Computed values

wurtzite AlN (P63mc), interstitial As, charge -1, no free-carrier scattering, 1e20 defects/cm³, averaged over directions | PBEsol (partly with r2SCAN force constants) + T-matrix and Boltzmann transport (remark: the same calculation in r2SCAN missed its lab check on dopants that give free carriers; the defect's scattering is probably a little low; rough, as an atom is too loosely held to be harmonic) | lattice thermal conductivity κL at 200 K: 72.3 W/m·K | lattice thermal conductivity κL at 400 K: 56.9 W/m·K | lattice thermal conductivity κL at 600 K: 46.3 W/m·K
the gas-phase dissociative ionization e⁻ + CoCp(C2H4)2 → CoCp(C2H4)⁺ + C2H4 + 2 e⁻ | ωB97M-V//ωB97X-D3(BJ) (remark: not checked against measurements; the double hybrid and the other functionals disagree) | thermodynamic threshold (T = 0 K): 7.14 eV
oxygen interstitial (O_i) in the vicinity of the bixbyite In₂O₃(001)–amorphous Al₂O₃ interface, in amorphous Al₂O₃, 1.9 Å away from interface 2, relaxed coordination 2 × Al + 1 × In in charge state +2 and 4 × Al in charge state -2 | r2SCAN meta-GGA (remark: one site in one model; shallow levels aren't counted; the defect moves or rebonds away from this site; its depth differs with its charge) | energetically favored charge state for a Fermi energy at the top of the bixbyite In₂O₃ valence band: 1 e | most stable charge state for EF at the bixbyite In₂O₃ CBM: -1 e
α-Al2O3 (R-3c), C on O's site, charge -2 | r2SCAN meta-GGA | off-center displacement of C: 0.01 Å
Cu₂O(100) with 5.6 bridging OH/nm² (model of native copper oxide), reaction [C5H7O2]* + Ru(tmm)(CO)3 → [C5H7O2]Ru(tmm)(CO)2* + CO (Ru(tmm)(CO)3 = tricarbonyl(trimethylenemethane)ruthenium) at a full inhibitor layer of acetylacetone (enol) (bound by Hacac + OH* → C5H7O2* + H2O; 2.8 per nm²), supercell area 1.43 nm², p_gas = 10 Pa | transition-state theory on rev-vdW-DF2//r2SCAN+rVV10 (remark: not checked against measurements; an unconfirmed saddle; the separated products may be too high; with estimated vibrations) | lg(r_net / s⁻¹) per site, competing pathways excluded, T = 150 °C: -23.5 | lg(r_net / s⁻¹) per site, competing pathways excluded, T = 250 °C: -19.3 | lg(r_net / s⁻¹) per site, competing pathways excluded, T = 350 °C: -16.4
InGaZnO₄ (No. 10), Va_{In}-W_{In}, Ga and Zn ordered in rows, charge +1, spin 1/2, on the In site with 6 O at a mean 2.19 Å and the In site with 6 O at a mean 2.19 Å, about C1 symmetry, nucleus: In with 6 O at 2.14 to 2.22 Å, 5.06 Å from the atom with the most spin | PBEsol on HSE06 geometries (remark: the sign means little, as η is near 1) | ¹¹⁵In nuclear quadrupole coupling constant: 149 MHz
gas-phase dissociative electron attachment e⁻ + GeEtCl3 → GeCl3⁻ + C2H5 | PBE0-D3(BJ)//ωB97X-D3(BJ) (remark: not checked against measurements) | thermodynamic threshold (T = 0 K): -0.61 eV
Cu (111), bare, reaction RuO4 → RuO4* (between the inhibitors) at a full inhibitor layer of butanoic acid (bound by nPrCOOH → C4H7O2* + ½ H2; 6.1 per nm²), supercell area 1.48 nm², p_gas = 10 Pa | transition-state theory on r2SCAN+rVV10 (remark: not checked against measurements; from a constrained structure, not a true saddle; the adsorbed precursor is ionized, so this holds only at about one per cell; the inhibitors move aside, over an unknown barrier; the top may be a constrained point on the way into the layer; with estimated vibrations) | lg(r_net / s⁻¹) per site, competing pathways excluded, T = 150 °C: -10.4 | lg(r_net / s⁻¹) per site, competing pathways excluded, T = 250 °C: -8.3 | lg(r_net / s⁻¹) per site, competing pathways excluded, T = 350 °C: -6.8
the reaction CH3C(CH2)NC* → CH3C(CH)NC* + H* on Ni/Si-terminated NiSi(111) | r2SCAN+rVV10//rev-vdW-DF2 (remark: not checked against measurements; the surface itself rearranges) | energy of reaction with all species adsorbed separately: 0.13 eV
Ru(CH₃C(CH)C(CH₂)CH₃)* → Ru* + CH₃C(CH)C(CH₂)CH₃* on Ru(101̄5) | harmonic transition-state theory on optB88-vdW//rev-vdW-DF2 (remark: the same calculation in rev-vdW-DF2 missed its lab check on barriers; no saddle was found on the path) | log10 k_fwd (s⁻¹) at 200 °C: 7.0 | log10 k_fwd (s⁻¹) at 300 °C: 8.2 | log10 k_fwd (s⁻¹) at 400 °C: 9.1 | 300 °C reverse rate constant per site at unit coverages, log10(k/s⁻¹): 9.4
rock-salt MgO with 1 Ca for Mg in 16 formula units, stress-free | HSE06 on r2SCAN+rVV10 geometries (remark: not checked against measurements) | energy relative to 0.937 rock-salt MgO + 0.063 rock-salt CaO: 62.3 meV per formula unit
C (Fd-3m), Br on C's site | HSE06 hybrid DFT (remark: the host's gap may be too narrow) | (0/-) acceptor level above the valence band: 4.16 eV | (0/-) acceptor level below the conduction band: 1.14 eV
ytterbium-doped ZrO₂, monoclinic P21/c polymorph, 6.25% cation-site substitution, 1.56% of O sites vacant as compensation, σ = 0, single SQS configuration, Zr₃₀Yb₂O₆₃ | r2SCAN meta-GGA (remark: not checked against measurements) | energy difference from the polar Pca2_1 phase, E − E(Pca2_1): -44.0 meV per formula unit
B at the Σ5 (210)[001] symmetric tilt grain boundary in fcc Ir, one solute atom per 0.83 nm² | RPBE (remark: only its sign in r2SCAN was checked against measurements; the fracture surfaces are metastable) | Rice-Wang change in cleavage work per impurity atom (negative when embrittling), impurity at its minimum-energy site on either cleaved surface: -0.09 eV
NbSi₂ (No. 180), free-standing [21̄1̄0] NW (diameter 0.84 nm), 18-atom Nb₆Si₁₂ repeat unit, axial transport at 300 K | PBEsol on rescaled r2SCAN geometries (remark: not checked against measurements; partly reconstructed from the ideal cut) | ballistic quantum conductance at ΔEF = -0.2 eV: 3.70 G₀ | ballistic quantum conductance at ΔEF = -0.1 eV: 4.59 G₀ | ballistic quantum conductance at ΔEF = +0.1 eV: 2.26 G₀ | ballistic quantum conductance at ΔEF = +0.2 eV: 3.38 G₀
m-HfO₂, Fᵢ-Sn_{Hf}, charge -1, atom: Sn with 7 O at 2.01 to 2.43 Å, part of the defect | r2SCAN meta-GGA | Sn Bader charge q (ground state): 2.56 e
a-InGaZnO (In:Ga:Zn = 1:3:2), O atom (of a hydroxyl; neighbours Ga at 2.05 Å (which has 5 O), In at 2.28 Å (5 O), In at 2.34 Å (6 O); H at 0.991 Å; 0.99 Å from the defect) at interstitial H (charge +1; as a hydroxyl; nearest metals Ga at 2.4 Å, Zn at 2.6 Å, In at 2.6 Å, Ga at 2.7 Å and Zn at 2.9 Å) | r2SCAN ΔSCF (remark: a learned potential made the glass; without the cell's charged background, about 0.2 eV higher per unit of positive charge) | O 1s XPS binding energy shift vs. the mean over O atoms in the defect-free film: 1.34 eV
wurtzite-structure ZnO with 16.7% of its cation sites occupied by Mg, σ = 0, single SQS configuration, Zn₄₀Mg₈O₄₈ | r2SCAN meta-GGA (remark: the same calculation in HSE06 missed its lab check) | calculated band gap (counting any defect levels): 1.7 eV
hydroxylated monoclinic ZrO2(-111), with 4.5 bridging OH per nm², carrying the product of O-H* + MoO2Cl2 → O-MoO2Cl* + HCl, reaction MoO2Cl* + H2 → MoHO2* + HCl, 1.33 nm² cell, gas at 10 Pa | transition-state theory on HSE06-D3(BJ)//r2SCAN+rVV10 (remark: not checked against measurements; the precursor's own reaction is doubtful) | Arrhenius Ea of the reaction from the adsorbed state at 250 °C: 1.65 eV | common logarithm of the forward reaction rate coefficient (per second, from the adsorbed state) at 250 °C: -4.2 | common logarithm of the rate coefficient for the reverse process (per second) at 250 °C: 9.8 | Arrhenius activation energy of the gaseous product's desorption step, 250 °C: 0.23 eV | base-10 logarithm of the product desorption rate constant in s⁻¹ at 250 °C: 12.6 | base-10 logarithm of the reactive sticking coefficient, 250 °C: -17.2
germanium (100)-(2×1) surface, dimer dangling bonds each saturated by one H, reaction Ge-H* + AlMe3 → Ge-AlMe2* + CH4 (ligand exchange on a hydrogen-ended surface), in-plane supercell area 1.28 nm² | ωB97M-V//r2SCAN+rVV10 (remark: not checked against measurements) | surface reaction barrier from the adsorbed reactant, E_act: 1.13 eV | relative energy of the transition state (zero = separated reactants): 0.50 eV | Eb,rev referenced to the adsorbed products: 1.65 eV | ΔE‡_overall, largest rise from any state to a subsequent one, desorption step included: 1.13 eV
amorphous HfO2 between TiN(001) electrodes with 5.2 more O per nm², O atom (bonded to 2 Hf at 1.96 to 1.97 Å with an angle of 132°; 0.8 Å from the defect's centre; 2.8 Å into the amorphous HfO2 from the electrode's outer plane) at an O vacancy (2.1 Å into the amorphous HfO2 from the electrode's outer plane) in a stack | LAK ΔSCF on r2SCAN geometries (remark: atoms' shifts narrowly missed their lab check; one small model of the interface; the stack has a lower, rebuilt form; includes a wider rearrangement of the stack; atoms move off their sites; the shift's zero is unsure by a few tenths of an eV) | O 1s BE shift (reference: mean peak position in defect-free amorphous HfO₂, 3–5.5 Å from the metal): -0.24 eV
a-In-Ga-O (cation ratio In:Ga = 1:1), O atom (neighbours Ga at 1.86 Å (which has 4 O), Ga at 1.90 Å (4 O), Ga at 1.92 Å (4 O); 2.61 Å from the defect) at an O vacancy (charge 0; the missing O was bonded to 2 In and 1 Ga; nearest metals In at 1.6 Å, In at 1.8 Å, Ga at 2.2 Å, Ga at 3.6 Å and Ga at 3.7 Å) | r2SCAN meta-GGA (remark: such values missed their lab check; a learned potential made the glass) | NQCC C_Q for ¹⁷O: 5.49 MHz | electric field gradient asymmetry parameter: 0.18
bare Mo(110), hexafluoroacetylacetone (enol) adsorbed, 1.12 nm² cell, gas at 10 Pa | transition-state theory on r2SCAN+rVV10 | log₁₀ of the equilibrium fractional surface coverage of the undissociated molecule at 250 °C, reactions excluded: 0.0
a-InGaZnO (In:Ga:Zn = 4:2:3), O atom (neighbours In at 2.19 Å (which has 5 O), In at 2.20 Å (5 O), In at 2.27 Å (5 O), In at 2.35 Å (5 O); 2.73 Å from the defect) at an O vacancy holding one H (charge +1; as H on metal; the missing O was bonded to 1 In, 1 Ga and 1 Zn; nearest metals Ga at 2.0 Å, Zn at 2.0 Å, In at 2.2 Å, In at 3.2 Å and In at 3.3 Å) | r2SCAN meta-GGA (remark: such values missed their lab check; a learned potential made the glass; includes a lasting rearrangement of the glass) | NQCC C_Q for ¹⁷O: 2.46 MHz | electric field gradient asymmetry parameter: 0.63
polar o-Hf₀.₅Zr₀.₅O₂ with 9.38% of the cations replaced by Cd and 4.69% of the O sites left vacant as compensation, no applied stress, random alloy modelled by one Zr₁₅Hf₁₄Cd₃O₆₁ SQS, single-domain, axis convention: 1 the longest axis, 3 parallel to P on the fluorite-referenced branch | DFT (PBEsol) (remark: not checked against measurements; the polar phase is strongly distorted; a more distorted form of the stress-free polar phase is lower; functionals disagree widely) | d33: -1.5 pm/V | effective d33,f of a film clamped by its substrate, along c: -1.17 pm/V
Si₃H₈* dissociation to SiH₃SiHSiH₃* + H* on Si-terminated PtSi(011) (cell axes ordered b < a < c) | r2SCAN+rVV10//rev-vdW-DF2 (remark: the same calculation in rev-vdW-DF2 missed its lab check) | barrier height from the adsorbed reactant to the transition state: 0.09 eV | apparent activation energy relative to the gas-phase reactant: -0.43 eV
the gas-phase dissociative ionization e⁻ + Si2H5(NiPr2) → NiPr2⁺ (rearranged) + Si2H5 + 2 e⁻, parent molecule: (diisopropylamino)disilane | B2GP-PLYP-D3(BJ)//ωB97X-D3(BJ) (remark: not checked against measurements) | thermodynamic threshold (T = 0 K): 8.67 eV
a-InGaO_x (In:Ga = 1:5) | TASK (remark: a learned potential made the glass; not checked against measurements) | mean effective mass of electrons: 0.328 m0
aqueous oxidation of the Si-Si bond of Si(AsH2)(SiH3)(OH)-SiH3 (a cluster model of silicon with arsenic) by H2O2, reactants plus 3 explicit H2O, etchant conc. 1 M, multistep oxidative route | ωB97M-V/SMD//B3LYP-D4 (remark: this method missed its lab check) | gas-phase electronic contribution to ΔG‡ at 25 °C: 16.2 kJ mol⁻¹ | continuum solvation contribution to ΔG‡ at 25 °C: 33.9 kJ mol⁻¹ | zero-point vibrational energy (ZPVE) contribution to the Gibbs energy of activation at 25 °C: 2.7 kJ mol⁻¹ | thermal enthalpy contribution to the Gibbs free energy of activation at 25 °C: -2.3 kJ mol⁻¹ | entropy correction (-TΔS) to the Gibbs activation energy at 25 °C: 58.5 kJ mol⁻¹
the gas-phase ion-pair formation e⁻ + Y(OH) → Y⁺ + OH⁻ + e⁻ | ωB97M-V//ωB97X-D3(BJ) (remark: not checked against measurements; a ground state's spin is unsure; spin-contaminated) | thermodynamic threshold (T = 0 K): 10.04 eV
Ni₃Al (No. 221), Cᵢ, ground-state site, C–Ni coordination number 6, carbon uptake from CH₄ with H₂ evolution | r2SCAN+rVV10 on rescaled r2SCAN geometries (remark: not checked against measurements; run without spin, though r2SCAN would give the crystal moments) | solution energy E_sol excluding zero-point energy: 0.86 eV | impurity solution energy after r2SCAN zero-point correction: 0.32 eV
intrinsic stacking fault (ISF) on (111) in random fcc Al₀.₈₃₃Mg₀.₁₆₇, segregation not included | RPBE on r2SCAN geometries (remark: the same calculation in r2SCAN missed its lab check) | stacking fault energy (SFE): 92.7 mJ/m²